DFT results

LaYNb2O8 in I-4 by HSE06 (remark: doubtful: the cell and its end members may not have kept one structure) -> energy of mixing ΔE_mix (reference states: LaNbO₄ and YNbO₄, both in space group I41/a) 14.29 meV per atom